## La⁺ + Br⁻ ion-pair channel in gas-phase electron–LaBr collisions
PBE0-D3(BJ)//ωB97X-D3(BJ) results
remark: not checked against measurements; a ground state's spin is unsure; an atom's spin-orbit lowering may be too small
thermodynamic threshold energy at 0 K: 6.70 eV

## dissociative (e,2e) reaction of gas-phase AsO2Cl leading to neutral AsO2 and the Cl⁺ ion
ωB97M-V//ωB97X-D3(BJ) results
remark: not checked against measurements
thermodynamic threshold energy at 0 K: 15.57 eV

## gas-phase ion-pair formation e⁻ + MePO3H2 → CH3PO2OH⁺ (rearranged) + H⁻ + e⁻, parent molecule: methylphosphonic acid
B2GP-PLYP-D3(BJ)//ωB97X-D3(BJ) results
remark: not checked against measurements
thermodynamic threshold energy at 0 K: 11.97 eV

## the gas-phase dissociative ionization e⁻ + MoOCl(NH2) → MoOCl + NH2⁺ + 2 e⁻
ωB97M-V//ωB97X-D3(BJ) results
remark: not checked against measurements; a ground state's spin is unsure
thermodynamic threshold energy at 0 K: 14.83 eV

## gas-phase dissociative ionization e⁻ + WO2(NEtMe)2 → WO(NEtMe)2⁺ + O + 2 e⁻
r2SCAN-D4//ωB97X-D3(BJ) results
remark: not checked against measurements
thermodynamic threshold energy at 0 K: 13.45 eV

## the gas-phase dissociative electron attachment e⁻ + SbF2Cl → SbF2 + Cl⁻
PBE0-D3(BJ)//ωB97X-D3(BJ) results
remark: not checked against measurements
thermodynamic threshold energy at 0 K: 0.09 eV

## gas-phase dissociative electron attachment e⁻ + InMe(SH) → InMe⁻ + SH
ωB97M-V//ωB97X-D3(BJ) results
remark: not checked against measurements
thermodynamic threshold energy at 0 K: 1.73 eV

## gas-phase dissociative ionization e⁻ + Ru(MeCp)(NH2) → Ru(NH2)⁺ + MeCp + 2 e⁻
ωB97M-V//ωB97X-D3(BJ) results
remark: not checked against measurements
thermodynamic threshold energy at 0 K: 11.68 eV